Simulation summary

compound; system; functional; remark; isotropic hyperfine constant a_iso of ¹³⁹La [MHz]; anisotropic HF constant b of ¹³⁹La (defined by A∥ = a + 2b) [MHz]
A-type lanthanum oxide; defect pair of a zirconium-for-lanthanum substitution and an aluminum-for-lanthanum substitution, charge 0, spin 1/2, about Cs symmetry, nucleus: La with 7 O at 2.37 to 2.78 Å, 6.43 Å from the atom with the most spin, mean of 2 alike; HSE06; "hardly checked against measurements for such a metal; this charge is never the stable one; the isotropic part lacks core polarization"; 7.89; -0.14